Calculated properties

Task: estimate the MACE-MPA-0 (machine-learned potential) result for CdCu₂SiS₂Te₂ [C2].
Answer: ΔE_f -0.32 eV/atom

Q: What does HSE give for Be₂PN₃ [Cmc2₁] (at 10 GPa)?
A: The theoretical bandgap energy is 6.31 eV.